DFT results

## amorphous In-Ga oxide (In:Ga = 1:5), Ga atom (bonded to 4 O at 1.81 to 1.90 Å) (the lower in coupling of 2 such), defect-free, quenched sample 3
r²SCAN results
remark: such values missed their lab check; a learned potential made the glass
⁷¹Ga quadrupole coupling constant (C_Q): -23.7 MHz
asymmetry parameter of the nuclear quadrupole interaction: 0.70

## amorphous Ga-Zn oxide (Ga:Zn = 5:1), Ga atom (bonded to 5 O; 3.21 Å from the defect) at an O vacancy (charge +2; the missing O was bonded to 2 Ga and 1 Zn; nearest metals Zn at 2.1 Å, Ga at 2.4 Å, Ga at 2.6 Å, Ga at 2.9 Å and Ga at 3.2 Å)
HSE06 on r2SCAN geometries results
remark: such values missed their lab check; a learned potential made the glass
⁷¹Ga quadrupole coupling constant (C_Q): 13.5 MHz

## amorphous oxide with a metal composition of In:Ga:Zn = 1:4:1, Ga atom (bonded to 4 O at 1.81 to 1.89 Å) (the higher in coupling of 2 such), pristine structure from quench run 8
HSE06 on r2SCAN geometries results
remark: such values missed their lab check; a learned potential made the glass
⁷¹Ga quadrupole coupling constant (C_Q): -17.1 MHz

## amorphous oxide with a metal composition of In:Ga:Zn = 1:3:2, Ga atom (bonded to 4 O; 3.10 Å from the defect) at an O vacancy (charge +2; the missing O was bonded to 2 Ga; nearest metals Ga at 1.6 Å, Ga at 2.7 Å, Zn at 2.8 Å, Ga at 3.1 Å and In at 3.5 Å)
LAK on r2SCAN geometries results
remark: such values missed their lab check; a learned potential made the glass; includes a lasting rearrangement of the glass; the sign means little, as η is near 1
⁷¹Ga quadrupole coupling constant (C_Q): -12.5 MHz

## amorphous In-Ga oxide (In:Ga = 1:1), Ga atom (bonded to 4 O; 2.81 Å from the defect) at an O vacancy (charge +2; the missing O was bonded to 3 In; nearest metals In at 2.7 Å, In at 2.7 Å, Ga at 2.8 Å, In at 2.9 Å and In at 3.2 Å)
HSE06 on r2SCAN geometries results
remark: such values missed their lab check; a learned potential made the glass
⁷¹Ga quadrupole coupling constant (C_Q): -17.3 MHz

## amorphous gallium-zinc oxide (1:5 Ga:Zn), Ga atom (bonded to 4 O; 3.85 Å from the defect) at interstitial H (charge +1; as a hydroxyl; nearest metals Zn at 2.5 Å, Zn at 2.6 Å, Zn at 2.6 Å, Zn at 2.7 Å and Zn at 2.7 Å)
r²SCAN results
remark: such values missed their lab check; a learned potential made the glass; includes a lasting rearrangement of the glass; the sign means little, as η is near 1
⁷¹Ga quadrupole coupling constant (C_Q): 8.2 MHz
asymmetry parameter of the nuclear quadrupole interaction: 0.94

## amorphous Ga2O3, Ga atom (bonded to 4 O; 2.67 Å from the defect) at an O vacancy (charge 0; the missing O was bonded to 2 Ga; nearest metals Ga at 1.4 Å, Ga at 1.6 Å, Ga at 2.7 Å, Ga at 3.6 Å and Ga at 3.6 Å)
r²SCAN results
remark: such values missed their lab check; a learned potential made the glass; the sign means little, as η is near 1
⁷¹Ga quadrupole coupling constant (C_Q): -21.0 MHz
asymmetry parameter of the nuclear quadrupole interaction: 0.95

## amorphous InGaZnO4, Ga atom (bonded to 4 O; 3.45 Å from the defect) at an O vacancy holding one H (charge -1; as H on metal; the missing O was bonded to 2 Ga and 1 Zn; nearest metals Ga at 1.5 Å, Ga at 1.5 Å, Zn at 2.0 Å, Zn at 3.8 Å and In at 3.8 Å)
r²SCAN results
remark: such values missed their lab check; a learned potential made the glass; metals trap two of the electrons, and in HSE06 such forms are almost never as stable as charge +1
⁷¹Ga quadrupole coupling constant (C_Q): 10.4 MHz
asymmetry parameter of the nuclear quadrupole interaction: 0.50

## amorphous In-Ga oxide (In:Ga = 1:2), Ga atom (with a share of the trapped electrons; neighbours O at 1.86, 1.89 and 1.91 Å; nearest metal Ga at 2.67 Å; 1.63 Å from the defect) at an O vacancy (charge 0; the missing O was bonded to 3 Ga; nearest metals Ga at 1.6 Å, Ga at 1.7 Å, Ga at 2.3 Å, Ga at 2.9 Å and Ga at 3.1 Å)
HSE06 on r2SCAN geometries results
remark: such values missed their lab check; a learned potential made the glass
⁷¹Ga quadrupole coupling constant (C_Q): -12.0 MHz
asymmetry parameter of the nuclear quadrupole interaction: 0.52

## amorphous oxide with a metal composition of In:Ga:Zn = 2:1:3, Ga atom (bonded to 5 O; 3.07 Å from the defect) at interstitial H (charge +1; as a hydroxyl; nearest metals Zn at 2.6 Å, Ga at 2.8 Å, In at 2.8 Å, In at 2.8 Å and Ga at 2.9 Å)
HSE06 on r2SCAN geometries results
remark: such values missed their lab check; a learned potential made the glass; includes a lasting rearrangement of the glass
⁷¹Ga quadrupole coupling constant (C_Q): -4.4 MHz

## amorphous oxide with a metal composition of In:Ga:Zn = 1:1:2, Ga atom (bonded to 4 O; 2.93 Å from the defect) at an O vacancy holding one H (charge +1; as H on metal; the missing O was bonded to 2 Ga and 1 Zn; nearest metals Ga at 1.8 Å, Zn at 2.2 Å, Ga at 2.9 Å, Zn at 3.1 Å and Zn at 3.2 Å)
HSE06 on r2SCAN geometries results
remark: such values missed their lab check; a learned potential made the glass; includes a lasting rearrangement of the glass
⁷¹Ga quadrupole coupling constant (C_Q): 23.4 MHz

## amorphous oxide with a metal composition of In:Ga:Zn = 2:3:1, Ga atom (bonded to 4 O; 2.61 Å from the defect) at interstitial H (charge +1; as a hydroxyl; nearest metals Ga at 2.3 Å, Ga at 2.6 Å, In at 2.6 Å, In at 3.0 Å and Ga at 3.0 Å)
LAK on r2SCAN geometries results
remark: such values missed their lab check; a learned potential made the glass
⁷¹Ga quadrupole coupling constant (C_Q): 9.1 MHz

## amorphous gallium-zinc oxide (2:1 Ga:Zn), Ga atom (bonded to 4 O at 1.80 to 1.89 Å), pristine structure from quench run 6
HSE06 on r2SCAN geometries results
remark: such values missed their lab check; a learned potential made the glass
⁷¹Ga quadrupole coupling constant (C_Q): 22.9 MHz

## amorphous In-Ga-Zn oxide (In:Ga:Zn = 3:1:2), Ga atom (bonded to 4 O; 3.17 Å from the defect) at interstitial H (charge -1; as a hydroxyl; nearest metals Zn at 2.4 Å, Zn at 2.5 Å, Ga at 2.9 Å, Ga at 3.2 Å and In at 3.3 Å)
r²SCAN results
remark: such values missed their lab check; a learned potential made the glass; it may ionize in a larger cell; metals trap two of the electrons, and in HSE06 such forms are almost never as stable as charge +1; includes a lasting rearrangement of the glass
⁷¹Ga quadrupole coupling constant (C_Q): 20.1 MHz
asymmetry parameter of the nuclear quadrupole interaction: 0.69

## amorphous In-Ga-Zn oxide (In:Ga:Zn = 1:3:6), Ga atom (bonded to 4 O; 3.58 Å from the defect) at an O vacancy holding one H (charge +1; as H on metal; the missing O was bonded to 1 Ga and 3 Zn; nearest metals Ga at 1.7 Å, Zn at 2.0 Å, Zn at 2.1 Å, Zn at 2.6 Å and Zn at 3.4 Å)
LAK on r2SCAN geometries results
remark: such values missed their lab check; a learned potential made the glass; the sign means little, as η is near 1
⁷¹Ga quadrupole coupling constant (C_Q): 19.5 MHz

## amorphous gallium-zinc oxide (1:1 Ga:Zn), Ga atom (bonded to 4 O; 2.81 Å from the defect) at interstitial H (charge -1; as H on metal; nearest metals Zn at 1.6 Å, Zn at 1.7 Å, Ga at 2.8 Å, Ga at 3.3 Å and Zn at 3.4 Å)
HSE06 on r2SCAN geometries results
remark: such values missed their lab check; a learned potential made the glass; usually not the lowest form at this charge; includes a lasting rearrangement of the glass
⁷¹Ga quadrupole coupling constant (C_Q): -11.6 MHz